Simulation summary

Crystal	Space group	Theory	Result
Ba2Au3P	Pmm2	r²SCAN	formation energy -0.88 eV per atom
LiRh2Be2	P4/mbm	r²SCAN	field gradient Vzz (Li) 0.03 ×10²¹ V/m²; field gradient Vzz (Rh) -3.02 ×10²¹ V/m²; field gradient's asymmetry (Rh) 0.92; field gradient Vzz (Be) 0.07 ×10²¹ V/m²; field gradient's asymmetry (Be) 0.04; quadrupole coupling size (Be) 0.089 MHz
monoclinic MoNb2Ti3	P21/m, monoclinic	r²SCAN	states at the Fermi level 1.07 per eV per atom
tetragonal Br6Fr3La	P42/m, tetragonal	r²SCAN+rVV10	formation energy -2.14 eV per atom
GaRuO4	P21/c	r²SCAN	elastic constant (C44) 151 GPa; elastic constant (C55) 110 GPa; elastic constant (C66) 160 GPa; elastic constant (C15) 50.8 GPa; elastic constant (C25) -26.6 GPa; elastic constant (C35) 28.3 GPa
tetragonal Na2O3Zn2	P43212, tetragonal	r²SCAN	bulk over shear modulus 2.65; longitudinal sound speed 5.57 km/s; transverse sound speed 2.79 km/s; mean sound speed 3.13 km/s; Debye temperature 400 K; minimum lattice thermal conductivity 1.1 W/(m K)
hexagonal PdPt2Zn3Zr3	P-62m, hexagonal	r²SCAN	colour CIELAB (L*) 80; colour CIELAB (a*) -1; colour CIELAB (b*) 4; colour CIELAB (C*) 4
rhombohedral Bi7Sb3	R3m, rhombohedral	r²SCAN+rVV10	bulk modulus 36 GPa
tetragonal AlO4V2	I41/amd, tetragonal	r²SCAN+U	largest spin moment within a sphere 1.83 μB; mean spin splitting in the top 1 eV of filled states 0.094 eV; mean spin splitting in the bottom 1 eV of empty states 0.32 eV; largest spin polarisation of a current 89 %; best other order less best altermagnet 57 meV per magnetic atom
orthorhombic Ge4Ni4Pr3	Immm, orthorhombic	r²SCAN	colour CIELAB (L*) 72; colour CIELAB (a*) 5; colour CIELAB (b*) 11; colour CIELAB (C*) 12
Ta14NbRu	Cmmm	r²SCAN	field gradient Vzz (Nb) 4.45 ×10²¹ V/m²; field gradient's asymmetry (Nb) 0.86; quadrupole coupling size (Nb) 34.5 MHz; highest NQR line (Nb) 5.38 MHz; field gradient Vzz (Ru) -1.71 ×10²¹ V/m²; field gradient's asymmetry (Ru) 0.64
monoclinic Ba6GeO2	C2/m, monoclinic	r²SCAN+rVV10	quadrupole coupling size (O) 0.770 MHz; highest NQR line (O) 0.225 MHz